First-principles data

compound & symmetry & system & functional & Bader charge of O (one atom 2.1 Å from the defect's centre) [e] & Bader charge of O (one atom 2.2 Å from the defect's centre) [e] & Bader charge of O (one atom 2.3 Å from the defect's centre) [e] & Bader charge of O (one atom 2.4 Å from the defect's centre) [e] & Bader charge of O (one atom 2.5 Å from the defect's centre) [e] & Bader charge of O (one atom 2.8 Å from the defect's centre) [e] \\
\hline
monoclinic HfO2 & P21/c & C_O-In_Hf pair, +3 charge state, on the oxygen site with 3 hafnium neighbors between 2.04 and 2.14 Å & r²SCAN & -1.26 & -1.27 & -1.26 & -1.24 & -1.32 & -1.33 \\